r²SCAN predicts that Ar_{i} in cubic TaC [Fm-3m] (alternative low-energy site, Ar kicks out a host C atom and occupies its site, coordinated by 6 Ta and 6 C, 0.40 Å from the nearest ideal C position, with host C displaced off-lattice) has a d_min(Ar-Ta) of 2.39 Å and a d_min(Ar-C) of 2.43 Å.